PET-OMat-S (machine-learned potential) predicts that CuTa (Pm-3m) (initially CsCl-type) has a ΔE relative to the CuPt-type structure of -71.10 meV/atom.
PBE+SOC predicts that AgAu (P-6m2) (remark: doubtful: it includes the strain energy of another functional's geometry) has a ΔE relative to the CuPt-type structure of 9.60 meV/atom.
AM05 gives γ-CuTi (remark: doubtful: it includes the strain energy of another functional's geometry) a ΔE relative to the CuPt-type structure of -258.3 meV/atom.
PET-OMat-S (machine-learned potential) gives CuNi (Pm-3m) a ΔE relative to the CuPt-type structure of 68.08 meV/atom.
r²SCAN predicts that L10 NiFe (remark: doubtful: it includes the strain energy of another functional's geometry) has a ΔE relative to the CuPt-type structure of -109.2 meV/atom.
MACE-MPA-0 (machine-learned potential) gives CoRu (Cmmm) a ΔE relative to the CuPt-type structure of 191.5 meV/atom.
LAK predicts that CoFe (Cmmm) (remark: doubtful: it includes the strain energy of another functional's geometry) has a ΔE relative to the CuPt-type structure of -183.6 meV/atom.
PET-OMat-S (machine-learned potential) gives MgTi (P-6m2) a ΔE relative to the CuPt-type structure of 5.94 meV/atom.